Calculated properties

[r2SCAN+rVV10] (101) face of low cristobalite (SiO₂) bearing 4.9 Cl atoms per nm², etch step (*O)3SiCl + HF(g) + HF(g) → (*O)3SiF + HCl(g) + HF(g) (HF replacing Cl, with a second HF as the proton's relay), 1.63 nm² surface cell: equilibrium length of the product's new Si-F bond = 1.57 angstrom
[r2SCAN+rVV10] Cl/Si(100)-(2×1) with Cl-Si-Si-Cl dimers, etch step (*Si)2(*SiCl)Si• + CH3F(g) → (*Si)2(*SiCl)SiF + CH3(g) (the dangling bond taking F from CH3F), 1.18 nm² surface cell: equilibrium length of the product's new Si-F bond = 1.60 angstrom
[r2SCAN+rVV10] amorphous Si₂N₂O surface with 1.7 NH₂/nm², 3.4 OH/nm² and 3.4 NH/nm², etch step (*NH)2(*O)Si(OH) + HF(g) → (*NH)2(*O)SiF + H2O(g) (HF replacing OH), at the silicon atom that originally has 1.62 and 1.66 Å Si-O bonds and 1.70 and 1.73 Å Si-N bonds, losing the 1.62 Å bond, 1.18 nm² per cell (remark: its edge-sharing tetrahedra may be unusually reactive; one patch of a glass that a learned potential made; one site of one small amorphous model; the surface is metastable, as it has a lower form): equilibrium length of the product's new Si-F bond = 1.59 angstrom
[r2SCAN+rVV10] β-Si3N4(0001) with 6.0 NH2 and 6.0 NH per nm², etch step (*N)2(*NH)SiBr + HF(g) → (*N)2(*NH)SiF + HBr(g) (HF replacing Br), 1.50 nm² cell: equilibrium length of the product's new Si-F bond = 1.61 angstrom
[r2SCAN+rVV10] (100) surface of Si₀.₅Ge₀.₅ in the 2×1 reconstruction with one F at each end of every dimer, etch step (*Si)2SiF2 + HF(g) → (*Si)SiF3 + *SiH (HF breaking the Si-Si back bond; once the site has reacted with 1 F2), reacting Si initially bonded to two F (1.59, 1.59 Å) and two Si (2.33, 2.34 Å), breaking the 2.34 Å bond, cell area 1.22 nm² (remark: one random arrangement of the alloy): equilibrium length of the product's new Si-F bond = 1.59 angstrom, equilibrium length of the product's new Si-H bond = 1.49 angstrom